Task: estimate the r²SCAN+rVV10//rev-vdW-DF2 result for Ru(CH2CHCH2)2(cod) adsorbed on Ru(0001) precovered with 7.5 O per nm² (1.59 nm² cell, cod: 1,5-cyclooctadiene) (remark: the same calculation in rev-vdW-DF2 missed its lab check on clean surfaces).
Answer: adsorption energy (negative values indicate binding) -1.90 eV

Q: What does rev-vdW-DF2 give for Rh(MeCp)(chd) adsorbed on Rh(111) precovered with 1.3 (MeCp) per nm² (1.57 nm² cell, chd: 1,3-cyclohexadiene) (remark: this method missed its lab check on clean surfaces)?
A: The adsorption energy (negative values indicate binding) is -1.00 eV and the ΔE_ads relative to the clean surface (positive = weaker adsorption) is 0.35 eV.